NbSbO4 in Cc; G0W0 from r2SCAN (with r2SCAN's spin-orbit coupling added); calculated least direct gap by G0W0 with spin-orbit coupling: 4.31 eV; calculated excess of the least direct gap over the band gap by G0W0 with spin-orbit coupling: 0.08 eV
Zn₄P₂Se in P4₂/nmc; r2SCAN; net magnetic moment: 0.00 μB/atom
BaSm2NiO5 in Immm; r2SCAN+U; lowest optical vibration at Γ in either order: 10 cm⁻¹; spin-phonon shift at Γ: 76 cm⁻¹
Co₂BeAl in Fm-3m; r2SCAN; resistivity at 300 K of a square wire 8 nm wide in r2SCAN: 12.5 μΩ cm